Relaxed structures from a DFT study of Cu on Zn's site at the Zn core of the 30° Shockley partial in ZnS (F-43m)

They can include metastable forms and reference structures, such as a clean host or a free molecule. Learned potentials proposed many of the starting structures, and made any amorphous part.

The defect in the perfect supercell (CuS288Zn287, net moment 1 μB), relaxed in r2SCAN:
576
Lattice="19.8046 -18.672 0 19.8046 18.672 0 0 0 15.2456" pbc="T T T"
S 19.806 -16.336 0
Zn 22.007 -15.56 0
S 15.404 -13.224 0
S 22.005 -13.226 0
Zn 17.605 -12.446 0
Zn 24.206 -12.449 0
S 11.002 -10.115 0
S 17.605 -10.112 0
S 24.206 -10.115 0
Zn 13.203 -9.336 0
Zn 19.806 -9.334 0
Zn 26.407 -9.34 0
S 13.204 -7.002 0
S 19.809 -7 -0.001
Zn 8.801 -6.226 0
Zn 15.405 -6.223 0
Zn 22.011 -6.223 -0.001
S 8.803 -3.892 0
S 15.406 -3.889 0
S 22.011 -3.889 -0.001
S 35.213 -3.879 0.003
Zn 4.4 -3.115 0
Zn 11.003 -3.113 0
Zn 17.606 -3.109 0
S 4.402 -0.781 0
S 11.004 -0.779 0
S 17.605 -0.775 0
S 24.21 -0.78 -0.001
S 37.413 -0.774 0.001
Zn 0.004 0.002 0
Zn 6.602 -0.004 0
Zn 13.204 0.001 0
Zn 19.806 0.002 0
Zn 33.012 0.001 0
S 6.601 2.33 0
S 13.203 2.335 0
S 19.804 2.336 0
S 26.408 2.329 -0.001
S 33.009 2.335 0
Zn 8.802 3.107 0.001
Zn 15.401 3.121 -0.001
Zn 22.006 3.112 0
Zn 35.21 3.114 0
S 8.8 5.44 0.001
S 22.004 5.446 0
S 28.607 5.441 -0.001
Zn 11 6.218 0.002
Zn 17.599 6.23 -0.001
Zn 24.205 6.222 0
Zn 30.807 6.223 0
S 10.993 8.549 0.004
S 24.203 8.556 0
Zn 19.797 9.338 -0.002
Zn 26.404 9.333 0
S 13.146 11.71 0.002
S 26.404 11.668 0
Zn 21.996 12.446 -0.002
S 22.004 14.78 0
Zn 17.608 15.564 0.002
Zn 18.706 -15.558 1.905
S 18.705 -13.224 1.906
S 25.305 -13.229 1.906
Zn 14.303 -12.447 1.906
Zn 20.905 -12.447 1.906
S 14.304 -10.113 1.905
S 20.906 -10.112 1.906
S 27.504 -10.118 1.907
Zn 9.901 -9.337 1.905
Zn 16.504 -9.334 1.905
Zn 23.106 -9.336 1.905
S 9.902 -7.003 1.906
S 16.506 -7 1.905
S 23.114 -7.001 1.903
S 29.707 -7.008 1.915
Zn 12.103 -6.225 1.906
Zn 18.707 -6.222 1.905
Zn 25.319 -6.227 1.898
Zn 31.904 -6.222 1.931
S 5.501 -3.893 1.905
S 12.104 -3.891 1.906
S 18.707 -3.887 1.905
S 25.318 -3.893 1.901
S 31.913 -3.888 1.915
Zn 7.702 -3.115 1.906
Zn 14.305 -3.111 1.906
Zn 20.909 -3.111 1.905
Zn 27.524 -3.124 1.893
Zn 34.111 -3.108 1.909
S 1.102 -0.778 1.906
S 7.703 -0.781 1.906
S 14.305 -0.777 1.905
S 20.907 -0.777 1.906
S 27.514 -0.788 1.9
S 34.111 -0.774 1.907
Zn 3.302 -0.001 1.906
Zn 9.903 -0.002 1.906
Zn 16.505 0.004 1.905
Zn 23.109 -0.001 1.905
Zn 29.715 -0.011 1.897
Zn 36.311 0.003 1.906
S 3.301 2.333 1.906
S 9.903 2.331 1.906
S 16.502 2.339 1.904
S 23.106 2.333 1.906
S 29.711 2.325 1.902
S 36.31 2.337 1.906
Zn 5.502 3.11 1.906
Zn 12.103 3.111 1.906
Zn 18.704 3.115 1.905
Zn 25.308 3.109 1.905
Zn 31.908 3.112 1.905
S 12.102 5.444 1.907
S 18.701 5.45 1.904
S 25.306 5.443 1.905
S 31.908 5.446 1.905
Zn 7.701 6.221 1.906
Zn 14.297 6.236 1.901
Zn 20.902 6.225 1.905
Zn 27.506 6.221 1.905
S 14.29 8.573 1.896
S 20.9 8.559 1.904
S 27.505 8.555 1.905
Zn 9.899 9.332 1.909
Zn 16.493 9.343 1.902
Zn 23.102 9.334 1.905
S 16.485 11.677 1.895
S 23.1 11.668 1.904
Zn 18.691 12.449 1.901
Zn 25.302 12.445 1.905
S 18.705 14.783 1.907
Zn 20.906 15.56 1.906
S 19.806 -16.337 3.811
Zn 22.006 -15.56 3.811
S 15.404 -13.224 3.811
S 22.005 -13.226 3.811
Zn 17.605 -12.446 3.811
Zn 24.205 -12.449 3.811
S 11.002 -10.114 3.811
S 17.605 -10.112 3.811
S 24.204 -10.115 3.812
Zn 13.203 -9.335 3.811
Zn 19.805 -9.334 3.811
Zn 26.405 -9.338 3.812
S 13.204 -7.001 3.811
S 19.809 -7 3.81
S 26.405 -7.005 3.811
Zn 8.8 -6.227 3.811
Zn 15.405 -6.223 3.811
Zn 22.011 -6.224 3.808
Zn 28.603 -6.225 3.813
S 8.803 -3.892 3.811
S 15.406 -3.888 3.811
S 22.012 -3.889 3.81
S 28.61 -3.892 3.811
S 35.211 -3.888 3.813
Zn 4.402 -3.114 3.811
Zn 11.003 -3.114 3.811
Zn 17.607 -3.109 3.812
Zn 24.214 -3.115 3.807
Zn 30.808 -3.108 3.813
S 4.402 -0.78 3.811
S 11.004 -0.78 3.811
S 17.605 -0.774 3.811
S 24.211 -0.781 3.809
S 30.81 -0.776 3.811
S 37.411 -0.776 3.811
Zn 0.002 0.001 3.811
Zn 6.603 -0.002 3.811
Zn 13.204 0 3.811
Zn 19.807 0.002 3.812
Zn 26.413 -0.006 3.807
Zn 33.01 0.002 3.811
S 6.602 2.332 3.811
S 13.204 2.334 3.811
S 19.804 2.337 3.812
S 26.409 2.329 3.809
S 33.009 2.336 3.811
Zn 8.802 3.11 3.811
Zn 15.402 3.118 3.81
Zn 22.006 3.112 3.812
Zn 28.61 3.107 3.808
Zn 35.209 3.114 3.811
S 8.801 5.443 3.812
S 22.003 5.446 3.812
S 28.608 5.442 3.81
S 15.399 5.453 3.807
Zn 11.001 6.222 3.812
Zn 17.6 6.229 3.81
Zn 24.205 6.221 3.811
Zn 30.807 6.223 3.811
S 11.001 8.555 3.814
S 17.596 8.563 3.807
S 24.202 8.556 3.811
Zn 13.2 9.337 3.813
Zn 19.799 9.338 3.809
Zn 26.404 9.333 3.811
S 13.204 11.669 3.824
S 19.796 11.672 3.807
S 26.403 11.667 3.811
Zn 21.999 12.447 3.809
Zn 15.402 12.451 3.813
S 22.005 14.781 3.811
Zn 17.605 15.562 3.812
Zn 18.705 -15.559 5.717
S 18.704 -13.225 5.717
S 25.306 -13.228 5.717
Zn 14.304 -12.446 5.717
Zn 20.905 -12.447 5.717
S 14.304 -10.112 5.717
S 20.904 -10.113 5.717
S 27.505 -10.116 5.717
Zn 9.901 -9.338 5.717
Zn 16.505 -9.334 5.717
Zn 23.105 -9.337 5.717
S 9.902 -7.003 5.717
S 16.507 -7 5.717
S 23.106 -7.003 5.717
S 29.704 -7.003 5.717
Zn 12.103 -6.225 5.717
Zn 18.709 -6.222 5.717
Zn 25.305 -6.225 5.717
Zn 31.902 -6.22 5.718
S 5.501 -3.893 5.717
S 12.104 -3.891 5.717
S 18.709 -3.887 5.717
S 25.309 -3.892 5.717
S 31.908 -3.887 5.716
Zn 7.702 -3.115 5.717
Zn 14.305 -3.111 5.717
Zn 20.912 -3.112 5.717
Zn 27.509 -3.114 5.717
Zn 34.108 -3.11 5.717
S 1.102 -0.778 5.717
S 7.703 -0.781 5.717
S 14.305 -0.777 5.717
S 20.909 -0.777 5.717
S 27.51 -0.78 5.717
S 34.11 -0.776 5.717
Zn 3.302 -0.001 5.717
Zn 9.903 -0.002 5.717
Zn 16.505 0.005 5.717
Zn 23.111 -0.003 5.717
Zn 29.709 0.001 5.716
Zn 36.31 0.002 5.717
S 3.301 2.333 5.717
S 9.903 2.332 5.717
S 16.502 2.34 5.717
S 23.108 2.332 5.717
S 29.709 2.335 5.717
S 36.309 2.336 5.717
Zn 5.502 3.11 5.717
Zn 12.103 3.11 5.717
Zn 18.703 3.116 5.717
Zn 25.309 3.107 5.717
Zn 31.909 3.114 5.717
S 12.102 5.444 5.717
S 25.306 5.442 5.717
S 31.908 5.448 5.717
S 18.699 5.451 5.717
Zn 7.701 6.222 5.717
Zn 14.301 6.225 5.718
Zn 20.902 6.225 5.717
Zn 27.507 6.219 5.717
S 14.302 8.558 5.718
S 20.898 8.56 5.717
S 27.505 8.554 5.717
Zn 9.901 9.335 5.717
Zn 16.501 9.338 5.717
Zn 23.101 9.335 5.717
S 16.504 11.672 5.717
S 23.099 11.669 5.717
Zn 18.703 12.449 5.717
Zn 25.302 12.445 5.717
S 18.706 14.783 5.717
Zn 20.906 15.56 5.717
S 19.806 -16.337 7.623
Zn 22.006 -15.56 7.623
S 15.404 -13.224 7.622
S 22.005 -13.226 7.623
Zn 17.605 -12.446 7.623
Zn 24.206 -12.449 7.623
S 11.002 -10.114 7.623
S 17.605 -10.112 7.623
S 24.205 -10.115 7.622
Zn 13.203 -9.335 7.623
Zn 19.806 -9.334 7.623
Zn 26.405 -9.338 7.622
S 13.204 -7.001 7.623
S 19.809 -7 7.624
S 26.405 -7.004 7.623
Zn 8.8 -6.226 7.623
Zn 15.405 -6.223 7.623
Zn 22.011 -6.224 7.626
Zn 28.603 -6.225 7.621
S 8.803 -3.892 7.623
S 15.406 -3.888 7.623
S 22.012 -3.889 7.624
S 28.61 -3.891 7.623
S 35.211 -3.887 7.62
Zn 4.402 -3.114 7.623
Zn 11.003 -3.114 7.623
Zn 17.607 -3.109 7.622
Zn 24.214 -3.115 7.627
Zn 30.808 -3.108 7.62
S 4.402 -0.78 7.622
S 11.004 -0.78 7.622
S 17.605 -0.774 7.623
S 24.211 -0.781 7.624
S 30.81 -0.775 7.622
S 37.411 -0.776 7.622
Zn 0.002 0.001 7.622
Zn 6.603 -0.002 7.623
Zn 13.204 0 7.623
Zn 19.807 0.002 7.622
Zn 26.413 -0.006 7.627
Zn 33.01 0.003 7.622
S 6.602 2.332 7.622
S 13.204 2.334 7.623
S 19.804 2.337 7.623
S 26.409 2.329 7.624
S 33.009 2.337 7.622
Zn 8.803 3.11 7.622
Zn 15.402 3.118 7.625
Zn 22.006 3.112 7.622
Zn 28.61 3.107 7.625
Zn 35.21 3.114 7.622
S 8.801 5.443 7.622
S 22.003 5.446 7.623
S 28.608 5.442 7.624
S 15.399 5.454 7.628
Zn 11.001 6.222 7.622
Zn 17.6 6.229 7.625
Zn 24.205 6.222 7.622
Zn 30.807 6.224 7.623
S 11.001 8.555 7.621
S 17.596 8.563 7.628
S 24.202 8.556 7.623
Zn 13.2 9.337 7.622
Zn 19.799 9.338 7.625
Zn 26.404 9.333 7.622
S 13.204 11.67 7.611
S 19.796 11.672 7.627
S 26.403 11.667 7.623
Zn 21.999 12.447 7.625
Zn 15.402 12.451 7.622
S 22.006 14.781 7.622
Zn 17.606 15.562 7.621
Zn 18.706 -15.558 9.528
S 18.705 -13.224 9.528
S 25.305 -13.228 9.528
Zn 14.303 -12.447 9.528
Zn 20.906 -12.447 9.528
S 14.304 -10.113 9.528
S 20.906 -10.112 9.528
S 27.504 -10.118 9.527
Zn 9.901 -9.337 9.528
Zn 16.504 -9.334 9.528
Zn 23.107 -9.336 9.528
S 9.902 -7.003 9.528
S 16.506 -7 9.529
S 23.114 -7.001 9.532
S 29.707 -7.007 9.519
Zn 12.103 -6.224 9.528
Zn 18.707 -6.222 9.529
Zn 25.319 -6.227 9.536
Zn 31.904 -6.221 9.505
S 5.501 -3.893 9.528
S 12.104 -3.89 9.528
S 18.707 -3.887 9.529
S 25.318 -3.893 9.533
S 31.913 -3.887 9.518
Zn 7.702 -3.115 9.528
Zn 14.305 -3.111 9.528
Zn 20.909 -3.111 9.529
Zn 27.524 -3.124 9.541
Zn 34.111 -3.107 9.525
S 1.102 -0.778 9.528
S 7.703 -0.781 9.528
S 14.305 -0.777 9.529
S 20.907 -0.777 9.528
S 27.514 -0.787 9.533
S 34.111 -0.773 9.526
Zn 3.303 -0.001 9.528
Zn 9.903 -0.002 9.528
Zn 16.505 0.004 9.529
Zn 23.109 -0.001 9.529
Zn 29.715 -0.01 9.535
Zn 36.312 0.003 9.528
S 3.301 2.333 9.528
S 9.903 2.332 9.528
S 16.503 2.339 9.53
S 23.106 2.333 9.528
S 29.711 2.326 9.531
S 36.31 2.337 9.528
Zn 5.502 3.11 9.528
Zn 12.103 3.111 9.528
Zn 18.704 3.115 9.529
Zn 25.308 3.109 9.529
Zn 31.909 3.112 9.528
S 12.102 5.445 9.527
S 18.701 5.45 9.53
S 25.306 5.443 9.528
S 31.908 5.446 9.528
Zn 7.701 6.221 9.528
Zn 14.297 6.238 9.534
Zn 20.903 6.225 9.529
Zn 27.507 6.221 9.529
S 14.289 8.575 9.54
S 20.9 8.559 9.53
S 27.506 8.555 9.528
Zn 9.9 9.332 9.525
Zn 16.493 9.344 9.533
Zn 23.102 9.334 9.529
S 16.485 11.678 9.539
S 23.1 11.669 9.53
Zn 18.69 12.45 9.533
Zn 25.302 12.445 9.529
S 18.706 14.783 9.527
Zn 20.906 15.56 9.528
S 19.807 -16.336 11.434
Zn 22.007 -15.559 11.434
S 15.404 -13.224 11.434
S 22.005 -13.225 11.434
Zn 17.605 -12.446 11.434
Zn 24.206 -12.449 11.434
S 11.002 -10.115 11.434
S 17.605 -10.111 11.434
S 24.206 -10.115 11.434
Zn 13.203 -9.336 11.434
Zn 19.806 -9.334 11.434
Zn 26.407 -9.34 11.434
S 13.204 -7.001 11.434
S 19.809 -7 11.434
S 26.428 -7.006 11.44
Zn 8.801 -6.226 11.434
Zn 15.405 -6.223 11.434
Zn 22.011 -6.223 11.435
S 8.803 -3.892 11.434
S 15.406 -3.888 11.434
S 22.011 -3.889 11.435
S 28.634 -3.909 11.443
S 35.214 -3.878 11.43
Zn 4.4 -3.115 11.434
Zn 11.003 -3.113 11.434
Zn 17.606 -3.109 11.434
Zn 24.213 -3.114 11.437
Zn 30.843 -3.14 11.45
S 4.402 -0.781 11.434
S 11.004 -0.779 11.434
S 17.605 -0.775 11.434
S 24.21 -0.78 11.435
S 30.819 -0.797 11.439
S 37.413 -0.774 11.433
Zn 0.004 0.002 11.433
Zn 6.602 -0.004 11.434
Zn 13.204 0.001 11.434
Zn 19.806 0.002 11.434
Zn 26.412 -0.006 11.436
Zn 33.012 0.001 11.434
S 6.601 2.33 11.434
S 13.203 2.335 11.434
S 19.804 2.336 11.434
S 26.408 2.329 11.435
S 33.009 2.335 11.433
Zn 8.802 3.107 11.433
Zn 15.401 3.121 11.436
Zn 22.006 3.112 11.434
Zn 28.609 3.107 11.435
Zn 35.21 3.114 11.434
S 8.8 5.44 11.433
S 22.004 5.446 11.434
S 28.608 5.442 11.434
S 15.398 5.456 11.438
Zn 11 6.219 11.432
Zn 17.6 6.231 11.436
Zn 24.205 6.222 11.434
Zn 30.807 6.223 11.434
S 10.994 8.55 11.431
S 17.595 8.565 11.438
S 24.203 8.556 11.434
Zn 19.797 9.338 11.436
Zn 26.405 9.334 11.434
Zn 13.174 9.378 11.439
S 13.147 11.713 11.433
S 19.793 11.672 11.438
S 26.404 11.668 11.434
Zn 21.996 12.446 11.435
Zn 15.357 12.462 11.438
S 22.004 14.78 11.434
Zn 17.609 15.564 11.432
Zn 28.646 -6.248 11.452
Zn 18.709 -15.555 13.34
S 18.706 -13.222 13.34
S 25.301 -13.233 13.34
Zn 14.303 -12.447 13.34
Zn 20.907 -12.445 13.34
S 14.304 -10.113 13.34
S 20.907 -10.111 13.34
S 27.495 -10.131 13.34
Zn 9.901 -9.337 13.34
Zn 16.504 -9.334 13.34
Zn 23.108 -9.335 13.34
S 9.902 -7.003 13.34
S 16.506 -7 13.34
S 23.115 -7.001 13.34
S 29.761 -7.046 13.341
Zn 12.103 -6.224 13.34
Zn 18.707 -6.222 13.34
Zn 25.319 -6.228 13.34
Cu 31.906 -6.223 13.34
S 5.501 -3.893 13.34
S 12.104 -3.89 13.34
S 18.707 -3.888 13.34
S 25.318 -3.893 13.34
S 31.968 -3.928 13.338
Zn 7.702 -3.115 13.34
Zn 14.305 -3.111 13.34
Zn 20.909 -3.111 13.34
Zn 27.524 -3.124 13.339
Zn 34.129 -3.09 13.339
S 1.101 -0.779 13.34
S 7.703 -0.781 13.34
S 14.305 -0.777 13.34
S 20.907 -0.777 13.34
S 27.514 -0.787 13.339
S 34.12 -0.761 13.339
Zn 3.301 -0.003 13.34
Zn 9.903 -0.002 13.34
Zn 16.504 0.004 13.34
Zn 23.108 -0.001 13.34
Zn 29.715 -0.01 13.339
Zn 36.32 0.009 13.34
S 3.3 2.331 13.34
S 9.903 2.332 13.34
S 16.503 2.339 13.34
S 23.106 2.333 13.34
S 29.711 2.325 13.34
S 36.313 2.342 13.34
Zn 5.5 3.106 13.34
Zn 12.103 3.113 13.34
Zn 18.704 3.115 13.34
Zn 25.308 3.109 13.34
Zn 31.909 3.111 13.34
S 12.1 5.447 13.34
S 18.701 5.449 13.34
S 25.306 5.443 13.34
S 31.908 5.445 13.34
Zn 7.698 6.211 13.34
Zn 14.294 6.246 13.34
Zn 20.903 6.225 13.34
Zn 27.507 6.221 13.34
S 14.282 8.583 13.34
S 20.9 8.559 13.34
S 27.506 8.555 13.34
Zn 9.888 9.311 13.34
Zn 16.487 9.348 13.34
Zn 23.102 9.335 13.34
S 16.473 11.682 13.34
S 23.1 11.669 13.34
Zn 18.681 12.45 13.34
Zn 25.302 12.445 13.34
S 18.703 14.784 13.34
Zn 20.904 15.559 13.34
S 26.428 -7.006 15.24
Zn 28.645 -6.249 15.228
S 28.633 -3.909 15.236
Zn 24.213 -3.114 15.243
Zn 30.843 -3.142 15.228
S 30.819 -0.798 15.239
Zn 26.412 -0.006 15.243
Zn 28.609 3.107 15.244
S 15.398 5.456 15.242
S 17.595 8.564 15.242
Zn 13.174 9.375 15.242
S 19.793 11.672 15.242
Zn 15.357 12.461 15.242
